Calculated properties

At the rev-vdW-DF2 level, In2Sb2S in R-3m, rhombohedral shows a density ρ of 4.57 g/cm³, an energy above the convex hull of competing phases of 273 meV/atom and a density of states at the Fermi level of 0.11 per eV per atom. At the r2SCAN level, MnIr4Ga(10-10) surface in P-6m2, hexagonal shows a surface energy γ of 1.93 J m-2.